Crystal  Space group  Method  Density [g/cm³]  Decomposition energy ΔEd (compound minus competing phases) [meV atom⁻¹]  E_coh [eV per atom]
Si2B15O13S9  P-1, No. 2  r2SCAN+rVV10  2.31  38  5.98
LiFeSe2  R3m, No. 160  r2SCAN+rVV10  4.16  139  3.60